Computed values

Crystal & System & Functional & Remark & Initial-state Ga 1s core-level binding energy shift relative to the Ga average in the defect-free film [eV] & Initial-state contribution to the Ga 1s binding energy shift, referenced to the same atom with no defect present [eV] \\
\hline
amorphous Ga-Zn oxide (Ga:Zn = 1:1) & Ga atom (bonded to 4 O; 3.46 Å from the defect) at interstitial H (charge -1; as a hydroxyl; nearest metals Zn at 2.4 Å, Ga at 2.5 Å, Ga at 2.6 Å, Zn at 2.6 Å and Ga at 2.9 Å) & r²SCAN & not checked against measurements; a learned potential made the glass; metals trap two of the electrons; without the cell's charged background, about 0.2 eV higher per unit of positive charge; with the core hole its sign may differ & -0.29 & 0.05 \\
amorphous 1:4:1 indium-gallium-zinc oxide & Ga atom (bonded to 4 O; 3.82 Å from the defect) at an O vacancy (charge 0; the missing O was bonded to 3 Ga; nearest metals Ga at 1.2 Å, Ga at 1.7 Å, Ga at 3.0 Å, Zn at 3.1 Å and Ga at 3.5 Å) & r²SCAN & not checked against measurements; a learned potential made the glass; with the core hole its sign may differ & -0.21 & -0.05 \\
amorphous 1:3:6 indium-gallium-zinc oxide & Ga atom (bonded to 4 O; 3.57 Å from the defect) at an O vacancy holding one H (charge +1; as H on metal; the missing O was bonded to 1 Ga and 3 Zn; nearest metals Zn at 1.8 Å, Zn at 1.8 Å, Zn at 2.7 Å, Zn at 2.9 Å and Ga at 2.9 Å) & r²SCAN & not checked against measurements; a learned potential made the glass; includes a lasting rearrangement of the glass; without the cell's charged background, about 0.2 eV higher per unit of positive charge; with the core hole its sign may differ & 0.18 & -0.01 \\
amorphous In-Ga oxide (In:Ga = 1:2) & Ga atom (neighbours O at 1.81, 1.84, 1.86 and 1.90 Å; nearest metal In at 2.93 Å; 1.99 Å from the defect) at an O vacancy (charge +2; the missing O was bonded to 1 In and 2 Ga; nearest metals Ga at 1.7 Å, Ga at 2.0 Å, In at 2.5 Å, Ga at 3.0 Å and Ga at 3.0 Å) & r²SCAN & not checked against measurements; a learned potential made the glass; without the cell's charged background, about 0.2 eV higher per unit of positive charge; with the core hole its sign may differ & 0.10 & 0.45 \\